Calculated properties

r2SCAN+rVV10 gives RbLiCrO$_{4}$ (P31c, no. 159) a computed band gap E$_{g}$ of 3.3 eV.